Calculated properties

r²SCAN run on Ga for Ge in the film (site 6, with 3 Ti, 1 Ge and 2 Si as neighbours) at a contact of amorphous Ti0.33(Si,Ge)0.67 on Si0.5Ge0.5, sample 3 finished: dopant-induced volume change = -0.616 Å3, residual energy E_res after removing the dopant = 0.0011 eV, absolute residual volume change after dopant removal = 0.15 Å3
r²SCAN run on Sb-doped a-Ti₀.₅₀(Si,Ge)0.50/Si₀.₅Ge₀.₅ contact (sample 2, dopant on Ge site 3 in plane 5, with 2 Ge and 2 Si neighbors) finished: dopant-induced volume change = 8.78 Å3, residual energy E_res after removing the dopant = 0.00085 eV, absolute residual volume change after dopant removal = 0.16 Å3
r²SCAN run on S substituting for Si in plane 4 (site 8, 4 Si neighbors) at the a-Ti₀.₅₀Si₀.₅₀/Si interface, wide sample 9 finished: dopant-induced volume change = 0.488 Å3, residual energy E_res after removing the dopant = 0.0015 eV, absolute residual volume change after dopant removal = 0.70 Å3
r²SCAN run on substitutional Al on Si site 1 (2 Ti and 4 Si neighbors) in the film of the amorphous Ti₀.₅₀Si₀.₅₀/Si contact (sample 6) finished: dopant-induced volume change = 3.25 Å3, residual energy E_res after removing the dopant = 0.00073 eV, absolute residual volume change after dopant removal = 0.15 Å3
r²SCAN run on P for Si in plane 1 (site 1, with 2 Pt and 2 Si as neighbours) at a contact of amorphous Pt0.50Si0.50 on Si, sample 3 finished: dopant-induced volume change = 0.484 Å3, residual energy E_res after removing the dopant = 0.00084 eV, absolute residual volume change after dopant removal = 0.19 Å3
r²SCAN run on antimony impurity occupying silicon site 1 in plane 2, surrounded by 4 Si, at an amorphous Mo₀.₃₃Si₀.₆₇ contact on silicon (sample 4) finished: dopant-induced volume change = 8.33 Å3, residual energy E_res after removing the dopant = 0.00067 eV, absolute residual volume change after dopant removal = 0.18 Å3
r²SCAN run on As-for-Ge substitution on the amorphous side of the Ti₀.₃₃(Si,Ge)0.67/Si₀.₅Ge₀.₅ junction (sample 4, site 5, local environment: 3 Ti, 2 Ge, 1 Si) finished: dopant-induced volume change = -0.636 Å3, residual energy E_res after removing the dopant = 0.00089 eV, absolute residual volume change after dopant removal = 0.35 Å3
r²SCAN run on Se-for-Ge substitution on the amorphous side of the Ti₀.₅₀(Si,Ge)0.50/Si₀.₅Ge₀.₅ junction (sample 22, site 1, local environment: 4 Ti, 2 Ge, 1 Si) finished: dopant-induced volume change = 3.45 Å3, residual energy E_res after removing the dopant = 0.0017 eV, absolute residual volume change after dopant removal = 0.19 Å3
r²SCAN run on substitutional B on Si site 2 (4 Ti and 4 Si neighbors) in the film of the amorphous Ti₀.₅₀Si₀.₅₀/Si contact (sample 3) finished: dopant-induced volume change = -5.38 Å3, residual energy E_res after removing the dopant = 0.00040 eV, absolute residual volume change after dopant removal = 0.14 Å3
r²SCAN run on Sn-for-Ge substitution on the amorphous side of the Ti₀.₃₃(Si,Ge)0.67/Si₀.₅Ge₀.₅ junction (sample 4, site 4, local environment: 2 Ti, 3 Ge, 1 Si) finished: dopant-induced volume change = 4.45 Å3, residual energy E_res after removing the dopant = 0.0012 eV, absolute residual volume change after dopant removal = 0.074 Å3
r²SCAN run on P for Ge in the film (site 5, with 3 Ti, 2 Ge and 1 Si as neighbours) at a contact of amorphous Ti0.33(Si,Ge)0.67 on Si0.5Ge0.5, sample 4 finished: dopant-induced volume change = -1.46 Å3, residual energy E_res after removing the dopant = 0.0015 eV, absolute residual volume change after dopant removal = 0.27 Å3